DD-RSH-CAM with spin-orbit coupling gives Cu2Ga2Te3S (C2) a calculated difference between the lowest direct and fundamental band gaps (E_dir − E_g) in DD-RSH-CAM of 0.00 eV.
DD-RSH-CAM with spin-orbit coupling gives Mg2TeO5 (C2/c) a calculated difference between the lowest direct and fundamental band gaps (E_dir − E_g) in DD-RSH-CAM of 0.17 eV.